Compound & Case & Method & Remark & Surface-normal component of the infrared intensity per cell [km/mol] \\
\hline
(-111) facet of monoclinic HfO$_2$ hydroxylated to 2.3 terminal and 2.3 bridging OH sites per nm² & band of the Mo-O stretch of O bonded to Mo (one mode per cell) at the reacting site after the step O-H* + MoF6 → O-MoF5* + HF, 1.3 nm² cell & r2SCAN+rVV10 & not checked against measurements; other bonds also changed, which the equation doesn't show; the product may have lower forms & 5.2 \\
amorphous SiO$_2$ surface with 4.1 OH groups per nm² & band of the bend of OH bonded to Si (mixed with the Si-O stretch of OH bonded to Si; the 2nd highest in wavenumber of 3 such; one mode per cell) at the reacting site before the step O-H* + (O)2Hf(NEtMe)2* → (O)3Hf(NEtMe)* + HNEtMe (earlier: Hf(NEtMe)4 binds at O-H and loses NEtMe as HNEtMe, then the grafted group loses NEtMe as HNEtMe to another O-H), 1.5 nm² cell & rev-vdW-DF2 & not checked against measurements; one small patch, and a learned potential made the glass & 4.3 \\